First-principles data

When the reaction [C2H5O]* + HfI4 → I* + [C2H5O]HfI3 at a full inhibitor layer of ethanol (bound by EtOH + OH* → C2H5O* + H2O; 5.9 per nm²), less one molecule per cell, on amorphous HfO2 surface with an OH density of 6.7 nm⁻² (1.19 nm² cell) is calculated with ωB97M-V//r2SCAN+rVV10 (remark: not checked against measurements; in the adsorbed product the ligand only bridges to the surface; one patch of a glass that a learned potential made), the adsorbed-product state energy with respect to the isolated reactants is -1.70 eV.

We ran RPBE//rev-vdW-DF2 on Al(CH3)2_ads + MoOCl4_ads → Al(CH3)2Cl_ads + MoOCl3_ads over Mo(321) (remark: this method puts whole depositions too far uphill) and found that its reaction energy with each species adsorbed separately is -0.79 eV.

When the H-transfer step from adsorbed CH3C(CH)(CH3)NH2 to the Ru(0001) surface, CH3C(CH)(CH3)NH2* → CH3C(C)(CH3)NH2* + H* is calculated with r2SCAN+rVV10//rev-vdW-DF2 (remark: not checked against measurements), the reaction energy with each species adsorbed separately is -0.64 eV.

When the reaction O-Sn(NMe2)3* + O → O-Sn(NMe2)2(NMeCH2)* + OH (hydrogen abstraction by a radical; following O-H* + Sn(NMe2)4 → O-Sn(NMe2)3* + HNMe2; the grafted Sn is bonded to one O of the surface) on α-cristobalite SiO2(101) terminated by 4.9 non-geminal single silanol groups per nm² (1.63 nm² cell) is calculated with HSE06-D3(BJ)//r2SCAN+rVV10 (remark: not checked against measurements; other bonds change too), the overall reaction energy, from separated reactants to separated products is -0.76 eV.

When the reaction CHCHCHCHC* → CHCCHCHC* + H* on Al-terminated γ-TiAl(110) is calculated with RPBE//rev-vdW-DF2 (remark: not checked against measurements), the reaction energy with each species adsorbed separately is 0.02 eV.

We ran optB88-vdW//rev-vdW-DF2 on the reaction IrCl* → Ir* + Cl* on Ir(111) precovered with 9.7 O per nm² (1.03 nm² cell) (remark: this method puts whole depositions too far uphill; the layer rearranges into a higher form than its reference, and a lower one may exist; the search may have missed a lower arrangement of the layer) and found that its reaction energy with each species adsorbed separately is 0.68 eV.

When chlorine transfer from adsorbed SiHCl to the Si-terminated (10-11) surface of hexagonal MoSi2 to form adsorbed SiH is calculated with rev-vdW-DF2 (remark: not checked against measurements), the reaction energy with each species adsorbed separately is -0.51 eV.

When the reaction Co(iPr-amd)* → Co* + iPr-amd* on Co/Si-terminated CoSi(100) (iPr-amd: N,N'-diisopropylacetamidinate) is calculated with r2SCAN+rVV10//rev-vdW-DF2 (remark: this method puts whole depositions too far uphill; the energy of spin polarization is rev-vdW-DF2's; the slab's lower magnetic state isn't used), the reaction energy with each species adsorbed separately is 0.56 eV.

We ran optB88-vdW//rev-vdW-DF2 on *Al(C2H5) → *Al + *C2H5 on IrAl(110), Al/Ir-terminated (remark: this method puts whole depositions too far uphill) and found that its reaction energy with each species adsorbed separately is 0.75 eV.

We ran r2SCAN+rVV10 on the reaction [C5H7O2]* + Ta(NMe2)5 → NMe2* + [C5H7O2]Ta(NMe2)4* (Ta(NMe2)5 = pentakis(dimethylamido)tantalum) at a full inhibitor layer of acetylacetone (enol) (bound by Hacac → C5H7O2* + ½ H2; 2.7 per nm²), less one molecule per cell, on Cu(111) (clean surface) (1.48 nm² cell) (remark: not checked against measurements; a product has no bond to the surface, and might desorb) and found that its adsorbed-product state energy with respect to the isolated reactants is -1.83 eV.

We ran RPBE//rev-vdW-DF2 on the reaction RhO(MeCp)* → RhO* + (MeCp)* on Rh(211) (remark: this method puts whole depositions too far uphill) and found that its reaction energy with each species adsorbed separately is -0.61 eV.

When the reaction CH4* → CH3* + H* on N-terminated ε-TaN(10-11) is calculated with r2SCAN+rVV10//rev-vdW-DF2 (remark: not checked against measurements), the reaction energy with each species adsorbed separately is -0.89 eV.

We ran ωB97M-V//r2SCAN+rVV10 on the reaction Ru(tmm)(CO)3 → Ru(tmm)(CO)2* + CO (Ru(tmm)(CO)3 = tricarbonyl(trimethylenemethane)ruthenium) on Al2O3 (amorphous, 7.2 surface F per nm²) (1.11 nm² cell) (remark: not checked against measurements; one patch of a glass that a learned potential made; the slab has a lower form) and found that its adsorbed-product state energy with respect to the isolated reactants is 0.17 eV, its energy of the separated products relative to the separated reactants is 0.34 eV and its desorption energy E_des of the gas-phase product is 0.17 eV.

When the reaction O-H* + Mo(MeCp)(CO)2(NO) → O-Mo(CO)2(NO)* + MeCpH (Mo(MeCp)(CO)2(NO) = dicarbonyl(methylcyclopentadienyl)(nitrosyl)molybdenum) on TiN(111), with a full layer of O in the places of the next N, and H on one O in three (0.93 nm² cell) is calculated with RPBE//r2SCAN+rVV10 (remark: not checked against measurements), the energy of the separated products relative to the separated reactants is 0.30 eV.

We ran RPBE//rev-vdW-DF2 on the reaction Ni(NO)* → Ni* + NO* on Ni-terminated δ-Ni2Si(100) (axes b < a < c) (remark: this method puts whole depositions too far uphill) and found that its reaction energy with each species adsorbed separately is 0.08 eV.

When the etch step (*Si)SiF3 → *SiF + SiF2(g) (SiF2 leaving; once the site has reacted with 2 HF) on Si(100)-(2×1) surface with every surface dimer terminated by one H per atom (1.18 nm² cell) is calculated with HSE06-D3(BJ)//r2SCAN+rVV10 (remark: not checked against measurements), the reaction energy with the products still adsorbed is 1.81 eV.